compound & symmetry & method & remark & formation energy [eV/atom] \\
\hline
TiPdCu2 & Pmmn & vdW-DF-C09 & doubtful: it includes the strain energy of another functional's geometry & -0.3 \\